DFT results

We ran r2SCAN+rVV10 on a HgZnTe$_{2}$(100) slab in Pmn2$_{1}$ (8.9 Å thick film) and found that its E$_{surf}$ is 0.3 J/m².

We ran PBEsol on the (100) surface of HfO$_{2}$ (hafnium oxide) in Pmn2$_{1}$ (3.4 Å thick film) and found that its E$_{surf}$ is 1.3 J/m².

We ran rev-vdW-DF2 on the (10-10) surface of HfPdAs in P-62m (5.7 Å film) (remark: doubtful: it includes the strain energy of another functional's geometry) and found that its E$_{surf}$ is 1.7 J/m².

When a Hf$_{5}$NbFe$_{4}$(110) slab in P4/mmm (4.4 Å thick film) is calculated with HSE06 (remark: doubtful: it includes the strain energy of another functional's geometry), the E$_{surf}$ is 2.5 J/m².